Calculated properties

| formula | symmetry | method | enthalpy of formation [eV per atom] |
|---|---|---|---|
| Co1 F6 Fr2 Rb1 | #225 | r²SCAN+U | -2.73 |